CsRbSnI6 (F-43m) was studied in MACE-MPA-0 (machine-learned potential) (remark: doubtful: the cell and its end members may not have kept one structure), where its alloy formation enthalpy from the Fm-3m parent compounds Cs2SnI6 and Rb2SnI6 equals 0.264 meV/atom.